First-principles data

According to HSE06, the F–Ga complex (F_O–Ga_Hf) in ordered Hf0.5Zr0.5O2 (space group Pc) (polar orthorhombic phase, Hf and Zr in alternate (001) planes, charge -1, spin 1/2, on the O site with 2 Hf and 1 Zr at a mean 2.11 Å, about C1 symmetry, nucleus: F with 1 Hf at 2.07 Å and 1 Zr at 2.20 Å, part of the defect, 2.54 Å from the atom with the most spin) (remark: this charge is never the stable one; in a test radical the isotropic part was over 25% off the all-electron value) has a ¹⁹F hyperfine A-tensor eigenvalue with the smallest absolute value of 271 MHz, a ¹⁹F principal hyperfine coupling constant (intermediate in magnitude) of 272 MHz, a principal fluorine-19 hyperfine coupling of greatest magnitude of 359 MHz and a core-polarization contribution to the isotropic ¹⁹F hyperfine constant of -13.5 MHz.